DFT results

Within r²SCAN, Cu3Si (space group Cmmm) is found to have a lattice constant a of 5.091 Å, a density of 7.764 g/cm³ and a mean distance to the nearest neighbour of 2.517 Å.